LAK predicts that C5Ta6 (C2/m) (in the unit cell of Mo6C5) has a density of states within about 0.4 eV of the Fermi level of 0.278 states/eV per atom.